Calculated properties

V_O with added H near the a-SiO₂/a-InGaZnO₄ interface (model 2), at a depth of 1.7 Å in amorphous SiO₂ from interface 1 | HISS (remark: one site in one model; a metastable level in HSE06; the passivant doesn't stay bonded at the defect; a nearby site is lower; a lower state of another sort isn't counted; includes a wider rearrangement of the stack; the same calculation in HSE06 missed its lab check) | Fermi level above the amorphous InGaZnO₄ VBM at which charge states +2 and +1 have equal formation energy: 3.01 eV